DFT results

Formula	Space group	Functional	Result
monoclinic Ag3Al2Au4	C2/m, #12	r²SCAN	bare intraband plasma frequency ħω_p 7.35 eV; minimum principal-axis bare plasma energy ħω_p,min 5.71 eV; localized surface plasmon resonance quality factor −ε1/ε2 at 633 nm 1.0; solar-weighted absorptance of an optically thick sample 24 %; T_vis of a 10 nm film 28 %; width of the photon-energy range with hyperbolic dispersion 0.00 eV
hexagonal CaRh3SiZn	P-6m2, #187	r²SCAN	bare intraband plasma frequency ħω_p 4.94 eV; minimum principal-axis bare plasma energy ħω_p,min 3.06 eV; lowest bulk plasmon energy 11.73 eV; localized surface plasmon resonance quality factor −ε1/ε2 at 633 nm 0.60; solar-weighted absorptance of an optically thick sample 35 %; T_vis of a 10 nm film 32 %
rhombohedral Hf3Nb3Sn2	R32, #155	r²SCAN	bare intraband plasma frequency ħω_p 3.43 eV; minimum principal-axis bare plasma energy ħω_p,min 3.32 eV; lowest bulk plasmon energy 17.96 eV; solar-weighted absorptance of an optically thick sample 41 %; T_vis of a 10 nm film 22 %; width of the photon-energy range with hyperbolic dispersion 0.00 eV
orthorhombic LaRhSi2	Pnma, #62	r²SCAN	bare intraband plasma frequency ħω_p 2.03 eV; minimum principal-axis bare plasma energy ħω_p,min 1.44 eV; lowest bulk plasmon energy 15.16 eV; solar-weighted absorptance of an optically thick sample 46 %; T_vis of a 10 nm film 29 %; width of the photon-energy range with hyperbolic dispersion 0.00 eV